DFT results

- titanium-doped HfO$_2$, monoclinic P21/c polymorph, 6.25% cation-site doping, -2% biaxial strain relative to the polar phase's (001) plane, lowest-energy orientation for this phase, one Hf$_{30}$Ti$_2$O$_{64}$ SQS cell: DFT (PBEsol) (remark: not checked against measurements) energy relative to the polar Pca21 film -56.5 meV per formula unit
- polar orthorhombic Hf$_{0.5}$Zr$_{0.5}$O$_2$ (space group 29) with a cation-site Ti fraction of 6.25%, -2% biaxial strain relative to the polar phase's (111) plane, lowest-energy orientation for this phase, one Hf$_{15}$Zr$_{15}$Ti$_2$O$_{64}$ SQS cell: DFT (PBEsol) (remark: not checked against measurements) energy relative to the polar Pca21 film -0.4 meV per formula unit
- antipolar orthorhombic (Pbca) HfO2 with Ca on 3.12% of the cation sites and compensating vacancies on 1.56% of the O sites, clamped to the polar phase's (001) plane at +3% biaxial strain, in its own lowest orientation, one quasi-random Hf31CaO63 cell: DFT-LDA (remark: not checked against measurements) energy relative to the polar Pca21 film -39.5 meV per formula unit
- Pca2₁ HfO$_2$ with 3.12% Sr on cation sites, compensated by vacancies on 1.56% of O sites, -3% biaxial strain relative to the polar phase's (001) plane, lowest-energy orientation for this phase, one Hf$_{31}$SrO$_{63}$ SQS cell: HSE06 on r²SCAN+rVV10 geometries (remark: not checked against measurements) energy relative to the polar Pca21 film -72.3 meV per formula unit
- monoclinic (P21/c) Hf0.5Zr0.5O2 with Sc on 6.25% of the cation sites and compensating vacancies on 1.56% of the O sites, clamped to the polar phase's (111) plane at -1% biaxial strain, in its own lowest orientation, one quasi-random Hf15Zr15Sc2O63 cell: DFT-LDA (remark: not checked against measurements; the monoclinic phase is strongly distorted) energy relative to the polar Pca21 film 35.8 meV per formula unit
- monoclinic (P21/c) Hf0.5Zr0.5O2 with La on 6.25% of the cation sites and compensating vacancies on 1.56% of the O sites, clamped to the polar phase's (111) plane at -3% biaxial strain, in its own lowest orientation, one quasi-random Hf15Zr15La2O63 cell: DFT (PBEsol) (remark: not checked against measurements) energy relative to the polar Pca21 film 20.9 meV per formula unit
- P42/nmc tetragonal HfO$_2$, Mg on 3.12% of cation sites, compensating O vacancies on 1.56% of O sites, +1% biaxial strain relative to the polar phase's (111) plane, lowest-energy orientation for this phase, one Hf$_{31}$MgO$_{63}$ SQS cell: DFT (PBEsol) (remark: the same calculation in r2SCAN+rVV10 missed its lab check; the tetragonal cell is distorted, and is tetragonal only on average) energy relative to the polar Pca21 film 43.4 meV per formula unit
- P42/nmc tetragonal ZrO$_2$, Gd on 6.25% of cation sites, compensating O vacancies on 1.56% of O sites, +2% biaxial strain relative to the polar phase's (111) plane, lowest-energy orientation for this phase, one Zr$_{30}$Gd$_2$O$_{63}$ SQS cell: DFT (r2SCAN) (remark: the same calculation in r2SCAN+rVV10 missed its lab check; the tetragonal cell is distorted, and is tetragonal only on average) energy relative to the polar Pca21 film -4.5 meV per formula unit
- centrosymmetric orthorhombic (Pbcn) HfO$_2$ with Si dopants on 6.25% of the metal sites, +1% biaxial strain relative to the polar phase's (111) plane, lowest-energy orientation for this phase, one Hf$_{30}$Si$_2$O$_{64}$ SQS cell: DFT (PBEsol) (remark: not checked against measurements) energy relative to the polar Pca21 film 23.0 meV per formula unit
- antipolar orthorhombic (Pbca) Hf0.5Zr0.5O2 with Gd on 6.25% of the cation sites and compensating vacancies on 1.56% of the O sites, clamped to the polar phase's (001) plane at -3% biaxial strain, in its own lowest orientation, one quasi-random Hf15Zr15Gd2O63 cell: DFT (r2SCAN) (remark: not checked against measurements) energy relative to the polar Pca21 film -79.0 meV per formula unit
- monoclinic P21/c ZrO$_2$ with 3.12% cation-site Mg doping and 1.56% of O sites vacant for charge compensation, +2% biaxial strain relative to the polar phase's (001) plane, lowest-energy orientation for this phase, one Zr$_{31}$MgO$_{63}$ SQS cell: DFT (PBEsol) (remark: not checked against measurements) energy relative to the polar Pca21 film -81.4 meV per formula unit
- Pca2₁ ZrO$_2$ with 6.25% Al on cation sites, compensated by vacancies on 1.56% of O sites, -1% biaxial strain relative to the polar phase's (001) plane, lowest-energy orientation for this phase, one Zr$_{30}$Al$_2$O$_{63}$ SQS cell: DFT (PBEsol) (remark: not checked against measurements) energy relative to the polar Pca21 film 0.0 meV per formula unit
- m-HfO$_2$ (P21/c), ε$_{xx}$ = ε$_{yy}$ = -1% referred to the polar phase's (001) plane, this phase's own lowest-energy orientation: DFT-LDA (remark: not checked against measurements) energy relative to the polar Pca21 film -41.6 meV per formula unit
- polar orthorhombic Hf$_{0.5}$Zr$_{0.5}$O$_2$ (space group 29) with a cation-site Ge fraction of 6.25%, +1% biaxial strain relative to the polar phase's (111) plane, lowest-energy orientation for this phase, one Hf$_{15}$Zr$_{15}$Ge$_2$O$_{64}$ SQS cell: HSE06 on r²SCAN+rVV10 geometries (remark: not checked against measurements) energy relative to the polar Pca21 film 0.0 meV per formula unit
- Pca2₁ HfO$_2$ with 3.12% Ba on cation sites, compensated by vacancies on 1.56% of O sites, +2% biaxial strain relative to the polar phase's (111) plane, lowest-energy orientation for this phase, one Hf$_{31}$BaO$_{63}$ SQS cell: DFT (PBEsol) (remark: not checked against measurements) energy relative to the polar Pca21 film 0.0 meV per formula unit
- t-Hf$_{0.5}$Zr$_{0.5}$O$_2$ (P42/nmc), 0% biaxial strain relative to the polar phase's (111) plane, lowest-energy orientation for this phase, one Hf$_{16}$Zr$_{16}$O$_{64}$ SQS cell: DFT-LDA (remark: the same calculation in r2SCAN+rVV10 missed its lab check) energy relative to the polar Pca21 film 40.9 meV per formula unit
- monoclinic P21/c Hf$_{0.5}$Zr$_{0.5}$O$_2$ with 3.12% cation-site Mg doping and 1.56% of O sites vacant for charge compensation, -1% biaxial strain relative to the polar phase's (111) plane, lowest-energy orientation for this phase, one Zr$_{16}$Hf$_{15}$MgO$_{63}$ SQS cell: DFT (r2SCAN) (remark: not checked against measurements; the monoclinic phase is strongly distorted) energy relative to the polar Pca21 film 14.3 meV per formula unit
- Pca2₁ Hf$_{0.5}$Zr$_{0.5}$O$_2$ with 6.25% Ga on cation sites, compensated by vacancies on 1.56% of O sites, +1% biaxial strain relative to the polar phase's (001) plane, lowest-energy orientation for this phase, one Hf$_{15}$Zr$_{15}$Ga$_2$O$_{63}$ SQS cell: DFT (PBEsol) (remark: not checked against measurements) energy relative to the polar Pca21 film -4.6 meV per formula unit
- polar orthorhombic ZrO$_2$ (space group 29) with a cation-site Ge fraction of 6.25%, -2% biaxial strain relative to the polar phase's (001) plane, lowest-energy orientation for this phase, one Zr$_{30}$Ge$_2$O$_{64}$ SQS cell: DFT (r2SCAN) (remark: not checked against measurements) energy relative to the polar Pca21 film -5.3 meV per formula unit
- centrosymmetric orthorhombic (Pbcn) HfO$_2$ with Ce dopants on 6.25% of the metal sites, +1% biaxial strain relative to the polar phase's (111) plane, lowest-energy orientation for this phase, one Hf$_{30}$Ce$_2$O$_{64}$ SQS cell: r²SCAN+rVV10 (remark: not checked against measurements) energy relative to the polar Pca21 film 64.3 meV per formula unit
- monoclinic (P21/c) HfO2 with Al on 6.25% of the cation sites and compensating vacancies on 1.56% of the O sites, clamped to the polar phase's (001) plane at -3% biaxial strain, in its own lowest orientation, one quasi-random Hf30Al2O63 cell: DFT (PBEsol) (remark: not checked against measurements) energy relative to the polar Pca21 film -49.9 meV per formula unit
- monoclinic P21/c ZrO$_2$ with 3.12% cation-site Sr doping and 1.56% of O sites vacant for charge compensation, -1% biaxial strain relative to the polar phase's (001) plane, lowest-energy orientation for this phase, one Zr$_{31}$SrO$_{63}$ SQS cell: HSE06 on r²SCAN+rVV10 geometries (remark: not checked against measurements) energy relative to the polar Pca21 film -37.4 meV per formula unit
- cerium-doped Hf$_{0.5}$Zr$_{0.5}$O$_2$, monoclinic P21/c polymorph, 6.25% cation-site doping, +1% biaxial strain relative to the polar phase's (111) plane, lowest-energy orientation for this phase, one Hf$_{15}$Zr$_{15}$Ce$_2$O$_{64}$ SQS cell: HSE06 on r²SCAN+rVV10 geometries (remark: not checked against measurements) energy relative to the polar Pca21 film 35.9 meV per formula unit
- tetragonal (P42/nmc) Hf0.5Zr0.5O2 with Y on 6.25% of the cation sites and compensating vacancies on 1.56% of the O sites, clamped to the polar phase's (001) plane at 0% biaxial strain, in its own lowest orientation, one quasi-random Hf15Zr15Y2O63 cell: HSE06 on r²SCAN+rVV10 geometries (remark: the same calculation in r2SCAN+rVV10 missed its lab check; the tetragonal cell is distorted, and is tetragonal only on average) energy relative to the polar Pca21 film 28.5 meV per formula unit
- HfO$_2$ in the monoclinic P21/c structure with 1.56% O-site vacancies, uncompensated, coherent with the polar phase's (111) plane at 0% biaxial strain, in its own energetically preferred orientation, Hf$_{32}$O$_{63}$ simulation cell: DFT (r2SCAN) (remark: not checked against measurements; the monoclinic phase is strongly distorted) energy relative to the polar Pca21 film 29.4 meV per formula unit
- t-ZrO$_2$ (P42/nmc), ε$_{xx}$ = ε$_{yy}$ = -3% referred to the polar phase's (111) plane, this phase's own lowest-energy orientation: DFT-LDA (remark: the same calculation in r2SCAN+rVV10 missed its lab check; the tetragonal cell is distorted, and is tetragonal only on average) energy relative to the polar Pca21 film -35.5 meV per formula unit
- polar orthorhombic ZrO$_2$ (space group 29) with a cation-site Ce fraction of 6.25%, -2% biaxial strain relative to the polar phase's (001) plane, lowest-energy orientation for this phase, one Zr$_{30}$Ce$_2$O$_{64}$ SQS cell: HSE06 on r²SCAN+rVV10 geometries (remark: not checked against measurements) energy relative to the polar Pca21 film -20.2 meV per formula unit
- monoclinic P21/c ZrO$_2$ with 6.25% cation-site Sc doping and 1.56% of O sites vacant for charge compensation, +1% biaxial strain relative to the polar phase's (111) plane, lowest-energy orientation for this phase, one Zr$_{30}$Sc$_2$O$_{63}$ SQS cell: HSE06 on r²SCAN+rVV10 geometries (remark: not checked against measurements) energy relative to the polar Pca21 film 25.9 meV per formula unit
- polar orthorhombic (Pca21) ZrO2 with Ti on 6.25% of the cation sites, clamped to the polar phase's (111) plane at -3% biaxial strain, in its own lowest orientation, one quasi-random Zr30Ti2O64 cell: DFT (r2SCAN) (remark: not checked against measurements) energy relative to the polar Pca21 film -0.9 meV per formula unit